Simulation summary

formula; case; theory; remark; result
dimerized Si(100)-(2×1) surface saturated with one Cl atom per dimer atom; reaction Cl* + SiH3Me → H* + SiH2MeCl (SiH3Me = methylsilane), cell footprint 1.18 nm²; optB88-vdW//r²SCAN+rVV10; r2SCAN+rVV10 missed its lab check on barriers; "Ea from the adsorbed state 1.44 eV; ΔE‡ relative to the separated reactants 1.18 eV"
am-HfO2 with 6.7 F per nm² of surface; ligand transfer F* + AlCl(CH3)2 → Cl* + AlF(CH3)2, which hands Cl to a top Hf atom (originally bonded to 5 F and 1 O), simulation cell with a 1.19 nm² cross-section parallel to the surface; RPBE//r²SCAN+rVV10; "r2SCAN+rVV10 missed its lab check on barriers; a higher saddle may lie on the way; a lower path may exist; one patch of a glass that a learned potential made; the barrier may be largely the molecule's release from another site; the surface is metastable, as it has a lower form"; "intrinsic activation energy (relative to the adsorbed reactant) 0.90 eV; saddle-point energy relative to the separated reactants 0.26 eV; reverse barrier from the adsorbed products 1.13 eV; overall energy barrier, desorption included (largest energy rise from any state to any later state) 0.96 eV"
amorphous SiO2 with 4.1 OH per nm², carrying the product of O-H* + RuCp2 → O-Ru(C5H5)* + CpH; reaction Ru(C5H5)* + H2 → RuH(C5H5)* + H* (with that H on an atom that held the fragment), cell footprint 1.45 nm²; ωB97M-V//r²SCAN+rVV10; "not checked against measurements; one patch of a glass that a learned potential made; the precursor's own reaction is doubtful; the slab has a lower form"; "Ea from the adsorbed state 1.03 eV; ΔE‡ relative to the separated reactants 0.63 eV; reaction energy to the adsorbed products, relative to the separated reactants 0.44 eV"
otherwise H-saturated Si(110); "reaction SnH3* → SnH* + H2(g) (elimination from an adsorbed fragment; the group's H leaves with one of its own H atoms) at two bonded surface atoms (Ge-SnH3 and Ge-H), cell cross-section 1.25 nm² parallel to the surface"; RPBE//r²SCAN+rVV10; "not checked against measurements; a higher saddle may lie on the way; the surface rearranged as it relaxed"; "reaction barrier 1.25 eV; reverse barrier from the adsorbed products 0.96 eV"